Simulation summary

amorphous InGaZnO4 (cooled at 3 K/ps), O atom (neighbours Ga at 1.90 Å (which has 4 O), Ga at 1.98 Å (5 O), In at 2.20 Å (5 O), In at 2.23 Å (5 O); 2.24 Å from the defect) at an O vacancy (charge +2; the missing O was bonded to 3 In; nearest metals In at 1.9 Å, In at 2.3 Å, In at 2.3 Å, Ga at 3.0 Å and Ga at 3.5 Å), 1 eV broadening, energy scale calibrated to ZnO's measured peak
functional: LAK with a full core hole on r²SCAN geometries
remark: such values missed their lab check; a learned potential made the glass
oxygen K-edge XAS onset (0.25 Mb cross-section threshold): 532.57 eV
centre of gravity of the oxygen K-edge X-ray absorption spectrum over 528–548 eV: 538.57 eV
energy of the 1st of 2 peaks in the oxygen K-edge X-ray absorption spectrum: 535.0 eV
O K-edge absorption peak energy (2nd of 2 peaks): 538.2 eV

amorphous Ga-Zn oxide (Ga:Zn = 1:1), O atom (neighbours Ga at 1.94 Å (which has 4 O), Zn at 2.05 Å (4 O), Zn at 2.09 Å (5 O), Zn at 2.10 Å (5 O)), defect-free, quenched sample 1, 1 eV broadening, energy scale calibrated to ZnO's measured peak
functional: LAK with a full core hole on r²SCAN geometries
remark: such values missed their lab check; a learned potential made the glass
oxygen K-edge XAS onset (0.25 Mb cross-section threshold): 531.63 eV
centre of gravity of the oxygen K-edge X-ray absorption spectrum over 528–548 eV: 538.39 eV
energy of the 1st of 4 peaks in the oxygen K-edge X-ray absorption spectrum: 532.7 eV
O K-edge absorption peak energy (2nd of 4 peaks): 536.8 eV
O K-edge absorption peak energy (3rd of 4 peaks): 540.1 eV
photon energy of the 4th of 4 absorption maxima at the oxygen K edge: 542.8 eV

amorphous In-Ga-O with In:Ga = 1:5, O atom (neighbours Ga at 1.84 Å (which has 4 O), Ga at 1.88 Å (5 O), Ga at 2.07 Å (5 O)), melt-quench model no. 1, without defects, 1 eV smearing, energy calibration from the experimental ZnO peak position
functional: r²SCAN with a full core hole
remark: such values missed their lab check; a learned potential made the glass
oxygen K-edge XAS onset (0.25 Mb cross-section threshold): 532.66 eV
centre of gravity of the oxygen K-edge X-ray absorption spectrum over 528–548 eV: 538.93 eV
energy of the 1st of 4 peaks in the oxygen K-edge X-ray absorption spectrum: 534.3 eV
O K-edge absorption peak energy (2nd of 4 peaks): 536.2 eV
O K-edge absorption peak energy (3rd of 4 peaks): 539.8 eV
photon energy of the 4th of 4 absorption maxima at the oxygen K edge: 544.9 eV

amorphous oxide with a metal composition of In:Ga:Zn = 3:1:1, O atom (of those within 4 Å) whose 1s level changes most at an O vacancy (charge +2)
functional: LAK with a full core hole on r²SCAN geometries
remark: such values missed their lab check; a learned potential made the glass; some sites aren't minima in HSE06; some sites include a lasting rearrangement of the glass
photon energy at which the O K-edge absorption cross-section rises to 0.25 Mb (mean of 34 sites, 1 eV broadening, calibrated on the experimental ZnO peak): 531.63 eV
min E_onset of the O K edge (34 sites, σ_abs = 0.25 Mb, broadening 1 eV, aligned to exp. ZnO peak): 530.61 eV
highest O K-edge XAS onset energy among 34 sites (at a cross section of 0.25 Mb, broadened by 1 eV, aligned to the experimental ZnO peak): 532.66 eV
site-to-site variation in the oxygen K-edge onset (1σ, 34 sites): 0.50 eV
photon energy at which the O K-edge absorption cross-section rises to 0.25 Mb (mean of the 5 sites where the absorber is bonded to 2 In, 1 Ga and 1 Zn, 1 eV broadening, calibrated on the experimental ZnO peak): 531.75 eV

amorphous oxide with a metal composition of In:Ga:Zn = 1:3:2, O atom (neighbours Ga at 1.88 Å (which has 4 O), Ga at 1.96 Å (5 O), In at 2.20 Å (5 O), Zn at 2.37 Å (5 O)), melt-quench model no. 5, without defects, 1 eV smearing, energy calibration from the experimental ZnO peak position
functional: r²SCAN with a full core hole
remark: such values missed their lab check; a learned potential made the glass
oxygen K-edge XAS onset (0.25 Mb cross-section threshold): 532.20 eV
centre of gravity of the oxygen K-edge X-ray absorption spectrum over 528–548 eV: 538.70 eV
energy of the 1st of 3 peaks in the oxygen K-edge X-ray absorption spectrum: 533.8 eV
O K-edge absorption peak energy (2nd of 3 peaks): 536.4 eV
O K-edge absorption peak energy (3rd of 3 peaks): 540.9 eV

amorphous oxide with a metal composition of In:Ga:Zn = 1:4:1, O atom (neighbours Ga at 1.94 Å (which has 4 O), Ga at 1.95 Å (4 O), Ga at 2.06 Å (5 O), Zn at 2.31 Å (5 O)), melt-quench model no. 1, without defects, 1 eV smearing, energy calibration from the experimental ZnO peak position
functional: r²SCAN with half a core hole
remark: such values missed their lab check; a learned potential made the glass
oxygen K-edge XAS onset (0.25 Mb cross-section threshold): 532.98 eV
centre of gravity of the oxygen K-edge X-ray absorption spectrum over 528–548 eV: 538.77 eV
O K-edge NEXAFS peak energy (sole peak): 534.7 eV

amorphous Ga-Zn-O with Ga:Zn = 1:2, O atom (neighbours Ga at 1.93 Å (which has 4 O), Zn at 1.95 Å (4 O), Zn at 2.00 Å (4 O), Zn at 2.11 Å (5 O); 1.43 Å from the defect) at an O vacancy (charge +2; the missing O was bonded to 1 Ga and 3 Zn; nearest metals Ga at 1.8 Å, Zn at 2.2 Å, Zn at 2.3 Å, Zn at 2.3 Å and Zn at 3.1 Å), 1 eV smearing, energy calibration from the experimental ZnO peak position
functional: LAK with a full core hole on r²SCAN geometries
remark: such values missed their lab check; a learned potential made the glass
oxygen K-edge XAS onset (0.25 Mb cross-section threshold): 532.36 eV
centre of gravity of the oxygen K-edge X-ray absorption spectrum over 528–548 eV: 538.67 eV
energy of the 1st of 4 peaks in the oxygen K-edge X-ray absorption spectrum: 533.7 eV
O K-edge absorption peak energy (2nd of 4 peaks): 535.8 eV
O K-edge absorption peak energy (3rd of 4 peaks): 538.3 eV
photon energy of the 4th of 4 absorption maxima at the oxygen K edge: 543.4 eV

amorphous oxide with a metal composition of In:Ga:Zn = 2:1:3, O atom (neighbours Ga at 1.84 Å (which has 4 O), Zn at 2.03 Å (4 O), In at 2.17 Å (6 O), In at 2.20 Å (6 O)), melt-quench model no. 3, without defects, 1 eV smearing, energy calibration from the experimental ZnO peak position
functional: r²SCAN with half a core hole
remark: such values missed their lab check; a learned potential made the glass
oxygen K-edge XAS onset (0.25 Mb cross-section threshold): 532.42 eV
centre of gravity of the oxygen K-edge X-ray absorption spectrum over 528–548 eV: 539.18 eV
energy of the 1st of 3 peaks in the oxygen K-edge X-ray absorption spectrum: 534.3 eV
O K-edge absorption peak energy (2nd of 3 peaks): 537.9 eV
O K-edge absorption peak energy (3rd of 3 peaks): 544.4 eV

amorphous oxide with a metal composition of In:Ga:Zn = 1:1:2, O atom (neighbours Zn at 1.86 Å (which has 3 O), Ga at 1.87 Å (4 O), Ga at 1.89 Å (4 O); 3.33 Å from the defect) at an O vacancy (charge +2; the missing O was bonded to 2 In and 1 Ga; nearest metals In at 2.3 Å, In at 2.3 Å, Ga at 3.2 Å, Ga at 3.3 Å and Ga at 3.3 Å), 1 eV smearing, energy calibration from the experimental ZnO peak position
functional: r²SCAN with half a core hole
remark: such values missed their lab check; a learned potential made the glass; includes a lasting rearrangement of the glass
oxygen K-edge XAS onset (0.25 Mb cross-section threshold): 532.31 eV
centre of gravity of the oxygen K-edge X-ray absorption spectrum over 528–548 eV: 539.20 eV
energy of the 1st of 3 peaks in the oxygen K-edge X-ray absorption spectrum: 535.9 eV
O K-edge absorption peak energy (2nd of 3 peaks): 537.6 eV
O K-edge absorption peak energy (3rd of 3 peaks): 542.4 eV

amorphous In-Ga-O with In:Ga = 1:2, O atom (neighbours Ga at 1.82 Å (which has 4 O), Ga at 1.84 Å (4 O); 3.78 Å from the defect) at an O vacancy (charge 0; the missing O was bonded to 2 In and 1 Ga; nearest metals In at 1.6 Å, Ga at 1.8 Å, In at 2.7 Å, Ga at 3.0 Å and Ga at 3.3 Å), 1 eV smearing, energy calibration from the experimental ZnO peak position
functional: r²SCAN with a full core hole
remark: such values missed their lab check; a learned potential made the glass
oxygen K-edge XAS onset (0.25 Mb cross-section threshold): 531.90 eV
centre of gravity of the oxygen K-edge X-ray absorption spectrum over 528–548 eV: 538.22 eV
energy of the 1st of 3 peaks in the oxygen K-edge X-ray absorption spectrum: 533.6 eV
O K-edge absorption peak energy (2nd of 3 peaks): 535.5 eV
O K-edge absorption peak energy (3rd of 3 peaks): 542.9 eV

amorphous In-Zn oxide (In:Zn = 1:5), O atom (neighbours Zn at 1.96 Å (which has 4 O), Zn at 1.97 Å (4 O), Zn at 2.02 Å (5 O), In at 2.14 Å (6 O)), defect-free, quenched sample 5, 1 eV broadening, energy scale calibrated to ZnO's measured peak
functional: r²SCAN with half a core hole
remark: such values missed their lab check; a learned potential made the glass
oxygen K-edge XAS onset (0.25 Mb cross-section threshold): 532.00 eV
centre of gravity of the oxygen K-edge X-ray absorption spectrum over 528–548 eV: 538.87 eV
energy of the 1st of 3 peaks in the oxygen K-edge X-ray absorption spectrum: 534.8 eV
O K-edge absorption peak energy (2nd of 3 peaks): 537.6 eV
O K-edge absorption peak energy (3rd of 3 peaks): 546.1 eV

amorphous oxide with a metal composition of In:Ga:Zn = 1:1:4, O atom (neighbours Ga at 1.87 Å (which has 4 O), Ga at 1.91 Å (5 O), Zn at 2.02 Å (4 O)), melt-quench model no. 6, without defects, 1 eV smearing, energy calibration from the experimental ZnO peak position
functional: LAK with a full core hole on r²SCAN geometries
remark: such values missed their lab check; a learned potential made the glass
oxygen K-edge XAS onset (0.25 Mb cross-section threshold): 532.53 eV
centre of gravity of the oxygen K-edge X-ray absorption spectrum over 528–548 eV: 538.48 eV
energy of the 1st of 2 peaks in the oxygen K-edge X-ray absorption spectrum: 534.8 eV
O K-edge absorption peak energy (2nd of 2 peaks): 540.9 eV